DFT results

Calculations on ordered Hf0.5Zr0.5TaSn (space group Fmm2) with PBEsol yield an elastic-constant Debye temperature TD of 231.1 K.
Calculations on a freestanding sheet of NbTe2 (space group P-6m2) (number of layers: 3) with LDA yield a work function φ of 5.42 eV.